Simulation summary

crystal	space group	system	functional	remark	result
(2×2) phase of fcc-site O on Ir(111) at 1/4 ML coverage	-	F atom (bonded to Ir of the surface) of intact adsorbed ClF3, areal coverage of 0.98 per square nanometer	r2SCAN ΔSCF on r2SCAN+rVV10 geometries	not checked against measurements; partly dissociated, with a bond stretched by over 18%; at best metastable, as a reacted form is lower	F 1s BE shift (adsorbate-free surface's work function added, ref. Cl-bound F in ClF3 gas, 1.71 Å from its non-H neighbor) -4.06 eV; initial-state part of the F 1s shift (relative to F bonded to Cl in gaseous ClF3, 1.71 Å from its heavy neighbour, after adding the adsorbate-free surface's work function) -0.62 eV; final-state (screening) part of the F 1s shift (relative to F bonded to Cl in gaseous ClF3, 1.71 Å from its heavy neighbour, after adding the adsorbate-free surface's work function) -3.44 eV
m-HfO2	-	complex of a fluorine substitutional on oxygen and a fluorine substitutional on oxygen, charge -2, on the O site with 3 Hf at 2.04 to 2.14 Å, atom: F with 3 Hf at 2.16 to 2.80 Å, 1 F at 2.29 Å and 4 O at 2.43 to 2.74 Å, part of the defect	PBEsol ΔSCF on r2SCAN geometries	such values missed their lab check, which had only other elements	F 1s core-level binding energy shift relative to substitutional F on the O site in charge state +1 -1.69 eV
ordered Hf0.5Zr0.5O2	Pc	complex of an aluminum substitutional on zirconium and a fluorine substitutional on oxygen, polar orthorhombic phase, Hf and Zr in alternate (001) planes, charge 0, on the O site with 2 Zr at 2.04 to 2.16 Å and 1 Hf at 2.13 Å, atom: F with 1 Al at 1.98 Å, 1 Hf at 2.39 Å, 1 Zr at 2.44 Å and 1 O at 2.54 Å, part of the defect	PBEsol ΔSCF on r2SCAN geometries	such values missed their lab check, which had only other elements	F 1s core-level binding energy shift relative to substitutional F on the O site in charge state +1 -0.73 eV
α-cristobalite SiO2(101) surface with 2.4 OSi(CH3)3 and 2.4 OH groups per nm²	-	F atom (bonded to Si of the surface) of reacted XeF2 (split into Xe (with no bond to the surface), F (on Si) and CH3F (with CH3 from the slab, with no bond to the surface)), areal coverage of 0.61 per square nanometer	PBEsol ΔSCF on r2SCAN+rVV10 geometries	not checked against measurements; one of several forms of this termination; other products may be lower	F 1s core-electron binding energy shift (ΔCEBE) relative to F bound to Xe in an isolated XeF2 molecule -0.30 eV
clean α-Al2O3(0001) surface	-	F atom (bonded to S, and to Al of the surface) of intact adsorbed SF6, areal coverage of 0.73 per square nanometer	HSE06 ΔSCF on r2SCAN+rVV10 geometries	not checked against measurements; less sure, as electrons probably drifted into a level that the hole pulls down	F 1s core-electron binding energy shift (ΔCEBE) relative to F bound to S in an isolated SF6 molecule -0.41 eV
bare, unpassivated (001) surface of the C54 polymorph of TiSi2	-	F atom (bonded to Ti of the surface; one of 3 alike) of reacted ClF3 (split into Cl (on Ti) and 3 × F (on Ti)), areal coverage of 0.64 per square nanometer	PBEsol ΔSCF on r2SCAN+rVV10 geometries	not checked against measurements; the thin slab distorts; the surface is metastable, as it has a lower form; other products may be lower	chemical shift ΔEb of the F 1s photoelectron line against its mean position for the different Cl-bonded F atoms in ClF3 vapour, on adding the substrate's work function before adsorption -5.57 eV
β-Si3N4(0001) slab terminated by 6.0 NH2 and 6.0 NH per square nanometer of surface	-	F atom (bonded to Hf; accepting an H bond from N; one of 2 alike) of intact adsorbed HfF4, areal coverage of 0.67 per square nanometer	HSE06 ΔSCF on r2SCAN+rVV10 geometries	not checked against measurements	F 1s core-electron binding energy shift (ΔCEBE) relative to F bound to Hf in an isolated HfF4 molecule -3.87 eV
clean NiSi(010) slab (Miller indices referred to the Pnma cell with b shortest)	-	F atom (bonded to C; one of 6 alike) of intact adsorbed hexafluorobutadiene, areal coverage of 0.89 per square nanometer	PBEsol ΔSCF on r2SCAN+rVV10 geometries	not checked against measurements; the thin slab distorts; the surface is metastable, as it has a lower form; at best metastable, as a reacted form is lower	F 1s BE shift (adsorbate-free surface's work function added, ref. C-bound F in C4F6 gas, 1.31 Å from its non-H neighbor) -3.84 eV
bare Mo(110)	-	F atom (in F4W; bonded to W, and to Mo of the surface; one of 3 alike) of the adsorbed product of the step WF5* → WF4* + F* (earlier: WF6 dissociates at its bond to F), coverage 0.89 per nm²	PBEsol ΔSCF on r2SCAN+rVV10 geometries	not checked against measurements; the product may have lower forms	chemical shift of the fluorine 1s binding energy relative to fluorine bonded to tungsten in WF6 vapour, corrected by adding the work function of the adsorbate-free surface -3.70 eV
bare, unpassivated (110) RuAl	-	F atom (bonded to W) of intact adsorbed WF6, areal coverage of 1.00 per square nanometer	RPBE ΔSCF on r2SCAN+rVV10 geometries	not checked against measurements; partly dissociated, with a bond stretched by over 18%; at best metastable, as a reacted form is lower	chemical shift of the fluorine 1s binding energy relative to fluorine bonded to tungsten in WF6 vapour, corrected by adding the work function of the adsorbate-free surface -4.90 eV
4H-CSi	-	complex of a fluorine interstitial and an oxygen interstitial, 4H polytype, charge -1, on the C site with 4 Si at 1.88 to 1.90 Å, atom: F with 3 Si at 1.86 to 1.99 Å, 1 O at 2.21 Å and 5 C at 2.29 to 2.33 Å, part of the defect	PBEsol ΔSCF on r2SCAN geometries	such values missed their lab check, which had only other elements	F 1s core-level binding energy shift relative to substitutional F on the C site in charge state +1 -2.81 eV
zincite (OZn)	-	complex of a fluorine substitutional on oxygen and a lithium substitutional on zinc, charge 0, atom: F with 3 Zn at 2.11 to 2.14 Å and 1 Li at 2.12 Å, part of the defect	PBEsol ΔSCF on r2SCAN geometries	such values missed their lab check, which had only other elements	F 1s core-level binding energy shift relative to substitutional F on the O site in charge state +1 -0.47 eV
HfO4Si	I41/amd	complex of a fluorine substitutional on oxygen and an oxygen monovacancy, charge +1, atom: F with 1 Si at 1.79 Å and 2 Hf at 2.25 to 2.46 Å, part of the defect	r2SCAN ΔSCF	such values missed their lab check, which had only other elements	F 1s core-level binding energy shift relative to substitutional F on the O site in charge state +1 -1.16 eV; initial-state F 1s binding-energy shift with respect to the F_O defect with charge +1 -0.74 eV; final-state component of the F 1s CLS (vs. F_O with q = +1) -0.42 eV
diamond cubic Si	Fd-3m	complex of a substitutional germanium impurity and a fluorine interstitial, charge -1, atom: F with 1 Si at 1.88 Å, part of the defect	r2SCAN ΔSCF	such values missed their lab check, which had only other elements; one k-point can split like atoms by about 0.3 eV	F 1s core-level binding energy shift relative to interstitial F in charge state +1 -4.60 eV; initial-state term of ΔEB(F 1s) (reference: interstitial F, defect charge +1) -3.86 eV; core-hole screening contribution to the F 1s binding-energy shift with respect to the fluorine interstitial with charge +1 -0.74 eV
wurtzite GaN	P63mc	complex of a boron substitutional on gallium and a fluorine substitutional on nitrogen, charge +2, atom: F with 3 Ga at 2.08 to 2.13 Å, part of the defect	PBEsol ΔSCF on r2SCAN geometries	such values missed their lab check, which had only other elements	F 1s core-level binding energy shift relative to substitutional F on the N site in charge state +2 -0.24 eV
rutile GeO2	-	complex of an arsenic substitutional on germanium and a fluorine substitutional on oxygen, charge 0, atom: F with 2 Ge at 1.90 to 1.94 Å, 1 As at 2.31 Å and 2 O at 2.44 to 2.45 Å, part of the defect	HSE06 ΔSCF on r2SCAN geometries	such values missed their lab check, which had only other elements	F 1s core-level binding energy shift relative to substitutional F on the O site in charge state +1 -1.11 eV
sinoite (N2OSi2)	-	complex of a fluorine substitutional on oxygen and a fluorine substitutional on oxygen, charge 0, atom: F with 1 Si at 1.75 Å, part of the defect	HSE06 ΔSCF on r2SCAN geometries	such values missed their lab check, which had only other elements	F 1s core-level binding energy shift relative to substitutional F on the O site in charge state +1 -5.14 eV
(0001) face of ruthenium with 25% of its hcp hollows filled by oxygen in a 2×2 superstructure	-	F atom (bonded to Hf; one of 2 alike) of intact adsorbed HfF4, areal coverage of 0.99 per square nanometer	r2SCAN ΔSCF on r2SCAN+rVV10 geometries	not checked against measurements	chemical shift of the fluorine 1s binding energy relative to fluorine bonded to hafnium in HfF4 vapour, corrected by adding the work function of the adsorbate-free surface -3.15 eV; initial-state contribution to the fluorine 1s chemical shift from fluorine bonded to hafnium in HfF4 vapour, corrected by adding the adsorbate-free substrate's work function -0.89 eV; final-state component ΔE_final of the F 1s shift from F bonded to Hf in HfF4 gas, after addition of the work function of the surface without adsorbate -2.26 eV
pristine surface of amorphous InGaZnO4	-	F atom (bonded to Zn and In of the surface) of reacted HF (split into F (on In and Zn) and H (on O)), areal coverage of 0.86 per square nanometer	PBEsol ΔSCF on r2SCAN+rVV10 geometries	not checked against measurements; one small patch, and a learned potential made the glass; other products may be lower	F 1s core-electron binding energy shift (ΔCEBE) relative to F bound to H in an isolated HF molecule -3.70 eV
uncovered (110) face of tungsten	-	F atom (bonded to 2 W of the surface; one of 2 alike) of reacted hexafluorobutadiene (split into 3 × F (on W) and C4F3 (on W)), areal coverage of 0.88 per square nanometer	RPBE ΔSCF on r2SCAN+rVV10 geometries	not checked against measurements; other products may be lower	F 1s BE shift (adsorbate-free surface's work function added, ref. C-bound F in C4F6 gas, 1.31 Å from its non-H neighbor) -5.69 eV
tetragonal rutile O2Sn	-	complex of a fluorine substitutional on oxygen and an indium substitutional on tin, charge 0, atom: F with 2 Sn at 2.15 to 2.16 Å, 1 In at 2.29 Å and 1 O at 2.67 Å, part of the defect	PBEsol ΔSCF on r2SCAN geometries	such values missed their lab check, which had only other elements	F 1s core-level binding energy shift relative to substitutional F on the O site in charge state +1 -0.54 eV
fully oxygen-covered TiN(111), with the O adatoms extending the N sublattice and a third of them carrying H	-	F atom (in F2N; bonded to N, and to Ti of the surface) of reacted NF3 (split into F2N (on Ti) and F (on Ti)), areal coverage of 1.08 per square nanometer	RPBE ΔSCF on r2SCAN+rVV10 geometries	not checked against measurements; an idealized termination; other products may be lower	chemical shift of the fluorine 1s binding energy relative to fluorine bonded to nitrogen in NF3 vapour, corrected by adding the work function of the adsorbate-free surface -5.69 eV
pristine (-111) facet of m-ZrO2	-	F atom (bonded to Zr of the surface; one of 2 alike) of reacted NF3 (split into NO (with O from the slab, with no bond to the surface) and 3 × F (on Zr)), areal coverage of 0.75 per square nanometer	HSE06 ΔSCF on r2SCAN+rVV10 geometries	not checked against measurements; other products may be lower	F 1s core-electron binding energy shift (ΔCEBE) relative to F bound to N in an isolated NF3 molecule -5.59 eV
bare CoSi2(111), ending in a Si-Co-Si trilayer	-	F atom (in C2F3O; bonded to C; one of 3 alike) of reacted CF3COOH (split into OH (on Co and Si) and C2F3O (on Co and Si)), coverage 0.91 per nm²	r2SCAN ΔSCF on r2SCAN+rVV10 geometries	not checked against measurements; other products may be lower	chemical shift of the fluorine 1s binding energy relative to fluorine bonded to carbon in CF3COOH vapour, corrected by adding the work function of the adsorbate-free surface -2.14 eV; initial-state contribution to the fluorine 1s chemical shift from fluorine bonded to carbon in CF3COOH vapour, corrected by adding the adsorbate-free substrate's work function 0.19 eV; final-state component ΔE_final of the F 1s shift from F bonded to C in CF3COOH gas, after addition of the work function of the surface without adsorbate -2.33 eV
bare, unpassivated (10-10) AlN	-	F atom (bonded to Al of the surface) of reacted HF (split into F (on Al) and H (on N)), areal coverage of 1.08 per square nanometer	HSE06 ΔSCF on r2SCAN+rVV10 geometries	not checked against measurements; other products may be lower	F 1s core-electron binding energy shift (ΔCEBE) relative to F bound to H in an isolated HF molecule -5.18 eV
cubic In2O3	-	complex of a fluorine substitutional on oxygen and a gallium substitutional on indium, charge +1, on the In site with 6 O at 2.13 to 2.23 Å, atom: F with 3 In at 2.18 to 2.28 Å, 1 Ga at 2.66 Å and 4 O at 2.71 to 2.80 Å, part of the defect	r2SCAN ΔSCF	such values missed their lab check, which had only other elements	F 1s core-level binding energy shift relative to substitutional F on the O site in charge state +1 -0.23 eV; initial-state F 1s binding-energy shift with respect to the F_O defect with charge +1 -0.30 eV; final-state component of the F 1s CLS (vs. F_O with q = +1) 0.07 eV